DFT results

crystal  system  functional  remark  result
methylated amorphous SiO2 as a model for SiOCH, with 2.8 Si–CH3 nm⁻² and 1.4 OH nm⁻²  reaction OH* + PhCOOH → C7H5O2* + H2O (PhCOOH = benzoic acid), lateral cell area: 1.45 nm²  rev-vdW-DF2//r2SCAN+rVV10  r2SCAN+rVV10 missed its lab check on barriers; one patch of a glass that a learned potential made; the slab may have a lower form  activation barrier from the adsorbed state 1.03 eV; transition-state level, with the zero of energy at the separated reactants 0.22 eV
dimer-reconstructed Si(100)-(2×1) surface with each dimer atom capped by one Cl  etch step (*Ge)2(*GeCl)SiCl + HCl(g) → (*Ge)2SiCl2 + *GeHCl (HCl breaking the Si-Ge dimer bond; Ge in place of three of the site's Si neighbours), lateral cell area of 1.18 nm²  HSE06-D3(BJ)//r2SCAN+rVV10  r2SCAN+rVV10 missed its lab check on barriers  activation energy from the adsorbed state 1.87 eV; relative energy of the transition state, with the separated reactants as zero 1.68 eV; activation energy of the reverse reaction 1.61 eV